Calculated properties

Calculations on a gallium–nitrogen defect pair (Ga(As)–N(As)) in zinc-blende gallium monoarsenide (charge 0, spin 1, about Cs symmetry, nucleus: As with 4 Ga at 2.45 to 2.47 Å, 4.02 Å from the atom with the most spin, mean of 2 alike, the lower in isotropic coupling's size of 2 such) with HSE06 (remark: the ground state is unsure) yield an eQV_zz/h at the ⁷⁵As nucleus of 8.34 MHz, a η of 0.77, a ∫(ρ↑ − ρ↓) dV over the atom's Voronoi cell of 0.041 electrons, a net s-electron spin within the atom's projector augmented-wave sphere of 0.003 electrons and an integrated p spin density inside the atomic PAW sphere of 0.022 electrons.
With r²SCAN on r²SCAN+rVV10 geometries, we obtain for the adsorbed product of the step N-H* + SbCl3 → N-SbCl2* + HCl on β-Si3N4(0001) with 6.0 NH2 and 6.0 NH per nm² (coverage 0.67 per nm²) (remark: the product may have lower forms) an adsorbate-induced vacuum level shift relative to the adsorbate-free surface of 0.70 eV.
With HSE06 on r²SCAN geometries, we obtain for an In atom (bonded to 6 O; 3.01 Å from the defect) at interstitial H (charge -1; as H on metal; nearest metals In at 1.9 Å, In at 1.9 Å, In at 2.3 Å, In at 3.0 Å and Zn at 3.6 Å) in amorphous In-Zn oxide (In:Zn = 5:1) (remark: such values missed their lab check, which had only other elements; a learned potential made the glass; usually not the lowest form at this charge) a ¹¹⁵In quadrupolar coupling constant C_Q of -161 MHz.
Calculations on C on Si's site next to Sb on Si's site in diamond cubic Si [Fd-3m] (net spin 1 μB at charge 0 and 0 μB at charge -1) with r²SCAN (remark: one charge would lose its carrier to a band; such barriers missed their lab check, and real ones can be far lower) yield an electron capture barrier Eb (classical, CCD, initial charge state q = 0) of 0.08 eV.
With r²SCAN ΔSCF, we obtain for Tc on Hf's site in monoclinic HfO2 [P21/c] (charge +3, atom: Hf with 7 O at 2.03 to 2.32 Å, 4.0 Å from the defect) (remark: such values missed their lab check, which had only other elements; the frozen core may make Hf's shifts 10 to 20% too large) an EB(Hf 4f) − EB(Hf 4f, perfect crystal) of 0.77 eV, an initial-state contribution to the Hf 4f core-level shift relative to the perfect crystal of 0.79 eV and a final-state relaxation contribution to the Hf 4f BE shift from the perfect-lattice value of -0.02 eV.
With HSE06, we obtain for Mg on C's site next to a vacancy of C in C [Fd-3m] (charge -1, spin 3/2, about C2h symmetry) (remark: the ground state is unsure) a summed spin population Σρ(C) of 2.89 electrons and a summed spin population Σρ(Mg) of 0.11 electrons.
With HSE06 + one-dimensional multiphonon theory, we obtain for a zirconium–oxygen defect pair (Zr(Si)–O(i)) in quartz (silicon(IV) oxide) [P3_221] (total spin moment of 1 μB in the -1 charge state and 0 μB in the -2 charge state, with a metastable structure in the -1 charge state) (remark: the repulsion is overstated; depends on where the coupling is taken; such values missed their lab check badly, and real capture can be far faster) an electron capture cross section by direct multiphonon emission at 300 K for the defect in charge state -1 of 1.3e-22 cm², an electron capture cross section by direct multiphonon emission at 150 K for the defect in charge state -1 of 1.1e-24 cm², an electron capture cross section by direct multiphonon emission at 450 K for the defect in charge state -1 of 2.3e-21 cm², a Cn (300 K, direct multiphonon capture, defect charge q = -1 before capture) of 2.2e-15 cm³/s and an Eσ for electron capture near 300 K, initial charge state q = -1 of 0.18 eV.
With RPBE//rev-vdW-DF2, we obtain for the reaction TiCpCl3* → TiCpCl2* + Cl* on Si-terminated C54-TiSi2(111) precovered with 5.1 I per nm² (supercell area of 1.36 nm²) (remark: the reactant is unbound in this method, so this means little) an ETS − EIS, with the adsorbed reactant as initial state of 0.73 eV.
Calculations on the band of the symmetric N-C stretch of CH3 bonded to N (one mode per cell) at the reacting site before the step NMe2* + H* → HNMe2 (earlier: HNMe2 dissociates at a bond to H) on bare Ru(0001) (1.0 nm² cell) with GGA-PBEsol (remark: such values missed their lab check in r2SCAN+rVV10) yield a ν̃_harm of 928 cm⁻¹.
With DD-PBE0 on HSE06 geometries, we obtain for Au on In's site in bixbyite In2O3 [Ia-3] (charge +1, spin 1/2, on the In site with 6 O at a mean 2.18 Å, about Ci symmetry, nucleus: In with 6 O at 2.11 to 2.23 Å, 3.84 Å from the atom with the most spin, mean of 2 alike) (remark: this charge is never the stable one; the isotropic part lacks core polarization) an A_iso(¹¹⁵In) of -5.02 MHz and a ¹¹⁵In anisotropic HF coupling A_aniso (A∥ = A_iso + 2A_aniso) of 0.57 MHz.
With r²SCAN+rVV10//rev-vdW-DF2, we obtain for the reaction Ir(cod)(Cp)* + O* → Ir(cod)* + cyclo[CH(O)CHCHCHCH]* on Ir(211) precovered with 7.7 O per nm² (1.82 nm² cell, cod: 1,5-cyclooctadiene) (remark: the same calculation in rev-vdW-DF2 missed its lab check on clean surfaces' barriers; the path may rise further; the barrier may be too low, as DFT didn't follow the whole path; only an estimate, as no saddle converged) an ETS − EIS, with the reactants adsorbed separately as the initial state of 1.54 eV.
With r²SCAN, we obtain for an O atom (bonded to 2 Ga and 1 Zn; to 3 Ga without the defect; 3.35 Å from the defect) at an O vacancy holding one H (charge +1; as H on metal; the missing O was bonded to 1 Ga and 2 Zn; nearest metals Zn at 1.6 Å, Zn at 1.9 Å, Ga at 2.8 Å, Ga at 3.2 Å and Ga at 3.4 Å) in amorphous Ga-Zn mixed oxide with a molar Ga-to-Zn ratio of 1:1 (remark: not checked against measurements; a learned potential made the glass; includes a lasting rearrangement of the glass; without the cell's charged background, about 0.2 eV higher per unit of positive charge; with the core hole its sign may differ) an initial-state ΔBE(O 1s) vs. the O mean in the defect-free film of 0.51 eV and an initial-state ΔBE(O 1s) vs. the same atom without the defect of 0.19 eV.
With r²SCAN on HSE06 geometries, we obtain for a boron–sulfur defect pair (B(C)–S(C)) in 4H-carborundum (4H polytype, charge 0, spin 1/2, on the hexagonal site of C and the quasi-cubic site of C, about C1 symmetry, nucleus: C with 4 Si at 1.84 to 1.90 Å, 1.84 Å from the atom with the most spin) (remark: probably depends on the cell's size; rough, as it's sensitive to the k-mesh; in a test radical the isotropic part was over 25% off the all-electron value) a ¹³C isotropic hyperfine parameter a_iso of 32.4 MHz and an anisotropic ¹³C HFC A_aniso (A∥ = A_iso + 2A_aniso) of 1.60 MHz.
With r²SCAN+rVV10, we obtain for Ga/InSe monolayer with one upper-face Se monovacancy (one Ga atom, no substrate) (binding site reached from above the sheet) a q_Bader(Ga) of 0.46 e, a m_Hirshfeld(Ga) of 0.07 μ_B, a total magnetic moment of 1 μ_B, a shortest Ga–Se interatomic distance of 2.77 Å and a shortest Ga–In interatomic distance of 3.18 Å.
With r²SCAN on r²SCAN+rVV10 geometries, we obtain for a surface O atom (bonded to Zn and Ga, and to Si of the adsorbate; 0.5 Å below the adsorbate-free surface's top heavy atom) beside intact adsorbed SiH2(NHtBu)2 on a-InGaZnO4 (6.9 OH/nm²) (areal coverage of 0.43 per square nanometer) (remark: one small patch, and a learned potential made the glass; the surface is metastable, as it has a lower form; a bond of the surface opens) a Q_Bader of O (ground state) of -1.44 e and a Q_Bader of O (final state, incl. core-hole charge) of -0.87 e.
With harmonic transition-state theory on rev-vdW-DF2, we obtain for the surface reaction SiH4* → SiH3* + H* on nickel-terminated δ-Ni2Si(100) (axes b < a < c) precovered with 5.7 chlorine atoms/nm² (supercell area of 1.05 nm²) (remark: this method missed its lab check on clean surfaces' barriers) a log10(k1/s⁻¹), forward step, T = 200 °C of 9.4, a log10(k1/s⁻¹), forward step, T = 300 °C of 10.1, a log10(k1/s⁻¹), forward step, T = 400 °C of 10.5, a 300 °C reverse rate constant per site at unit coverages, log10(k/s⁻¹) of 8.4 and a common logarithm of the reaction probability per surface collision from the gas phase at 300 °C, layer blocking not included of 0.0.